PBE predicts that GeZnO2 (Cmmm) (remark: doubtful) has a hole mass (harmonic mean over directions) of 1.540 m_e.
LDA predicts that PbZrO3 (Pm-3m) (remark: doubtful) has a hole mass (harmonic mean over directions) of 0.451 m_e.
RPBE gives paraelectric LiNbO3 a hole mass (harmonic mean over directions) of 1.938 m_e.
PW91 predicts that Li2BiSbO6 (R3) (remark: doubtful) has a hole mass (harmonic mean over directions) of 3.368 m_e.
PBE gives GaAl2BN4 (P3m1) a hole mass (harmonic mean over directions) of 0.754 m_e, a shear modulus (Hill average) of 73.69 GPa, a Young's modulus (Hill average) of 197.6 GPa, an elastic constant C11 of 292.6 GPa and an elastic constant C12 of 208.2 GPa.
revPBE gives GaAlB2N4 (P3m1) a hole mass (harmonic mean over directions) of 1.115 m_e.
PBE gives Al2PAs (R3m) (-2% biaxial strain in the (0001) plane) a hole mass (harmonic mean over directions) of 0.316 m_e, an energy relative to the unstrained cell of 9.502 meV/atom and a mean in-plane stress, positive in tension of -3.524 GPa.
LDA gives Pb2ZrSnO6 (Amm2) (-2% biaxial strain in the (100) plane) a hole mass (harmonic mean over directions) of 1.582 m_e.
LAK predicts that SnC7 (P-43m) has a hole mass (harmonic mean over directions) of 0.349 m_e, a shear modulus (Hill average) of 198.1 GPa, a Young's modulus (Hill average) of 475.6 GPa, an elastic constant C11 of 508.5 GPa and an elastic constant C12 of 142.5 GPa.
PBE gives In2GaP2As (Imm2) a hole mass (harmonic mean over directions) of 0.078 m_e.
LDA predicts that SiO2 (Ima2) (remark: doubtful) has a hole mass (harmonic mean over directions) of 4.402 m_e.
PBE predicts that HfTiO4 (P-3m1) has a hole mass (harmonic mean over directions) of 1.429 m_e.
rev-vdW-DF2 gives MgPbO2 (P4mm) a hole mass (harmonic mean over directions) of 1.354 m_e.
GLLB-SC gives cubic InP (F-43m) (+1.5% uniaxial strain along [110], other dimensions held) a hole mass (harmonic mean over directions) of 0.165 m_e. Measurements on unstrained InP (F-43m) find a hole mass of 0.56 m_e (300 K).
PBE+D3(BJ) predicts that CuInCl4 (C2/m) (remark: doubtful) has a hole mass (harmonic mean over directions) of 3.381 m_e.
r²SCAN+rVV10 gives LaYAl2O6 (P4/mmm) a hole mass (harmonic mean over directions) of 0.838 m_e.